{"compound": "Sc5Al3Ir4Co2Ni2", "space_group": "Pm", "method": "r2SCAN", "average nearest-neighbor distance around Sc (CN = 8) [angstrom]": 2.689, "average nearest-neighbor distance around Al (CN = 8) [angstrom]": 2.673}
{"compound": "monoclinic Sc3Al5Ir4Co2Ni2", "space_group": "Pm", "method": "r2SCAN", "average nearest-neighbor distance around Sc (CN = 8) [angstrom]": 2.654, "average nearest-neighbor distance around Al (CN = 8) [angstrom]": 2.616}